DFT results

Formula; Space group; Functional; CIELAB lightness L*; CIELAB a* (+ red, − green); Yellowness (b*); C*
Sr2AgZn3; Imm2, No. 44; DFT-r2SCAN; 85; 0.00; -2; 2
BaPt2Si2; C2/c, No. 15; DFT-r2SCAN; 73; 2; 4; 4
Rh7Pd; Fm-3m, No. 225; DFT-r2SCAN; 92; 0.00; 3; 3
Ni2Al9; P21/c, No. 14; DFT-r2SCAN; 88; -1; -1; 2
Ta2Tc; I4/mmm, No. 139; DFT-r2SCAN; 80; 1; -1; 2
Sc5MgAg6; Immm, No. 71; DFT-r2SCAN; 71; 4; 4; 6
Pd8SiBi2; C2/m, No. 12; DFT-r2SCAN; 79; 0.00; 7; 7
CuGa2Se4; I-42m, No. 121; DFT-r2SCAN; 47; -1; -11; 11
D023 TiAl3; I4/mmm, No. 139; DFT-r2SCAN; 81; -3; 6; 6
NpSb; Fm-3m; r2SCAN+rVV10; 68; 1; 1; 1
Ca2YHfP4; P2/m, No. 10; DFT-r2SCAN; 66; -2; 4; 5
Ni2TiGe; P63/mmc, No. 194; DFT-r2SCAN; 79; -2; 0.00; 2